Simulation summary

[optB88-vdW//rev-vdW-DF2] adsorbed atomic Cl on Si-terminated tetragonal-phase MoSi₂(112) precovered with 4.8 × 10¹⁴ Si atoms/cm², 1.24 nm² cell (remark: the same calculation in rev-vdW-DF2 missed its lab check on clean surfaces; an adsorbed state may be short-lived): E_ads (negative if bound) = -3.73 eV, change in adsorbate binding energy from the clean surface (positive = weakened, negative = strengthened) = 0.04 eV
[RPBE-D3//r2SCAN+rVV10] EtCOOH adsorbed on fluorinated monoclinic HfO2(-111), with 18.3 F per nm², coverage 0.76 per nm², intact (remark: not checked against measurements; the surface is metastable, as it has a lower form; a bond of the surface opens): adsorption energy E_ads (negative = exothermic) = -0.97 eV
[RPBE-D3//r2SCAN+rVV10] ZnEt2 adsorbed on β-Si3N4(0001) with 6.0 F and 6.0 NH per nm², coverage 0.67 per nm², intact (remark: not checked against measurements): adsorption energy E_ads (negative = exothermic) = -0.51 eV
[rev-vdW-DF2//r2SCAN+rVV10] NbCl₅(ads) on bare α-phase Al₂O₃(0001), coverage 0.73 per nm², intact (remark: not checked against measurements; at best metastable, as a reacted form is lower in r2SCAN+rVV10): adsorption energy E_ads (negative = exothermic) = -2.72 eV
[RPBE-D3//r2SCAN+rVV10] SiH3Cl adsorbed on Si(100)-(2×1), with one OH and one H on each dimer, and every OH on the same side of the row, coverage 0.85 per nm², intact (remark: not checked against measurements): adsorption energy E_ads (negative = exothermic) = -0.34 eV
[rev-vdW-DF2//r2SCAN+rVV10] SiMe(NMe2)3 adsorbed on α-cristobalite SiO2(101) with 4.9 single silanols per nm², coverage 0.61 per nm², intact (remark: the same calculation in r2SCAN+rVV10 missed its lab check): adsorption energy E_ads (negative = exothermic) = -0.94 eV
[optB88-vdW//rev-vdW-DF2] MoH2Cp2 adsorbed on Mo(321) (remark: the same calculation in rev-vdW-DF2 missed its lab check): E_ads (negative if bound) = -4.32 eV, E_f [reference phases: Mo(s), CH₄(g), H₂(g)] = 7.46 eV
[HSE06-D3//r2SCAN+rVV10] HCl adsorbate on a hydroxylated Y₂O₃(111) surface (bixbyite structure) with a bridging OH coverage of 3.1 per nm², coverage 0.52 per nm², intact (remark: not checked against measurements; at best metastable, as a reacted form is lower in r2SCAN+rVV10): adsorption energy E_ads (negative = exothermic) = -0.37 eV